Formula, Symmetry, Case, Theory, Remark, Isotropic ²⁷Al HFCC [MHz], b(²⁷Al) = (A_∥ − A_iso)/2 [MHz]
α-Al2O3, R-3c, "Si replacing Al next to a missing Al atom, charge -1, spin 1/2, about C1 symmetry, nucleus: Al with 6 O at 1.86 to 1.94 Å, 1.89 Å from the atom with the most spin", HSE06, the isotropic part lacks core polarization, -19.5, 1.11